At the HSE06 hybrid DFT level, Ba₃Sr₅Ti₈O₂₄ [P4/mmm] shows an electronic permittivity of 5.21, a refractive index of 2.28, a birefringence of 0.001, a reflectance below the gap of 0.153 and an electronic polarisability of 68.2 Å³ per formula unit.
According to r2SCAN+rVV10 and PBEsol+U, InCrSe₃ [Pnma] has a strongest infrared line of 240 cm-1, a strongest infrared line's intensity of 265 km/mol, a total infrared intensity of 726 km/mol and a highest polar longitudinal frequency of 280 cm-1.
According to r2SCAN+U, BaCoOsO6 [P312] (at 300 K) has a lattice thermal conductivity of 5.4 W/(m K), an isotopically pure lattice thermal conductivity of 5.5 W/(m K), a lattice thermal conductivity in 100 nm grains of 4.1 W/(m K), a lattice thermal diffusivity of 2.5 mm²/s, an isochoric heat capacity of 2.18 MJ/(m³ K) and a heat capacity weighted anharmonic linewidth percent of frequency of 1.4.
At the r2SCAN meta-GGA level, Sr₃GeO₅ [I4cm] (remark: signs depend on the cell's orientation) shows a piezoelectric stress coefficient (e15) of 0.23 C/m², a piezoelectric stress coefficient (e31) of 0.55 C/m² and a piezoelectric stress coefficient (e33) of 2.09 C/m².